First-principles data

formula; symmetry; case; method; remark; result
monoclinic FePt₃B₄; Pm, No. 6; -; PET-OMat-S (machine-learned potential); -; mean atomic volume 10 A^3/atom
tetragonal BiAsS₄; I4₁/a, No. 88; -; PBEsol; -; mean atomic volume 22 A^3/atom
trigonal ordered Ge₀.₂₅Si₀.₇₅O₂; P312, No. 149; ordered, space group P312, 50% unlike pairs; r2SCAN; -; configurational energy (P3 ordering taken as zero) 0.067 meV/atom
monoclinic Te₂SnO₆; P2₁/c, No. 14; -; PBEsol; -; formation energy from the elements -1.3 eV/atom
ScInGa2O6; R3; -0.75% biaxial strain in the (0001) plane; r2SCAN; -; "ΔE vs. the undeformed cell 1.620 meV/atom; mean in-plane stress σ∥ (positive = tensile) -3.077 GPa"
monoclinic InGaAl₂N₄; Cm, No. 8; -; PBEsol; without LO-TO splitting; highest phonon wavenumber at q = 0 (without LO–TO splitting) 718 cm⁻¹
cubic Ba₂MnMoO₆; Fm-3m, No. 225; under biaxial strain of +4.5% in the (001) plane; PW91; -; net magnetization 0.4 μB per atom
rhombohedral ZrTa₆C₇; R-3m, No. 166; +2% uniaxial strain parallel to [0001]; PBEsol; -; mean atomic volume 11 A^3/atom